Calculated properties

Formula; Space group; System; Method; Remark; Result
Ca2LaZn2Ga2(11-20); R-3m, rhombohedral; film thickness 6.6 Å; HSE06; -; density of states within about 0.2 eV of the Fermi energy 0.655 states/eV per atom
Y3Pt2Si3(110); Cmcm, orthorhombic; film thickness 7.8 Å; optPBE-vdW; -; density of states within about 0.2 eV of the Fermi energy 0.690 states/eV per atom
Ni2CuAl4(010); Amm2, orthorhombic; film thickness 5.5 Å; r²SCAN; doubtful: the cells may differ in a second way, such as a distortion that only some of them made, so their differences needn't come from the stated change; density of states within about 0.2 eV of the Fermi energy 0.418 states/eV per atom
Rh2Ni3; -; (001) slab, approximately 13 Å thick, {110} in cubic notation, with cobalt replacing the outermost nickel; r²SCAN; -; "density of states within about 0.2 eV of the Fermi energy 0.807 states/eV per atom; spin polarization around the Fermi energy -36.75 %; maximum local spin moment 2.154 μ_B"
Ta2MnFe(110); P4/mmm, tetragonal; film thickness 4.3 Å; PBEsol; -; "density of states within about 0.2 eV of the Fermi energy 1.176 states/eV per atom; maximum local spin moment 0.000 μ_B"
CsCo2S2; I4/mmm; (101) surface, 3.6 Å film; BLYP; -; "density of states within about 0.2 eV of the Fermi energy 0.756 states/eV per atom; spin polarization around the Fermi energy -45.20 %; maximum local spin moment 1.117 μ_B"
Nb8V2Mo(100); C2/m, monoclinic; film thickness 7.5 Å; PBEsol; -; density of states within about 0.2 eV of the Fermi energy 1.343 states/eV per atom
Zr2Pt2Ga; C2/c; (010) surface, 8.4 Å film; r²SCAN; -; density of states within about 0.2 eV of the Fermi energy 0.785 states/eV per atom